Simulation summary

[DFT (r2SCAN)] FeRuAl₂ intermetallic (space group Fm-3m, no. 225), spin-paired calculation: formation energy from the elements = -0.37 eV/atom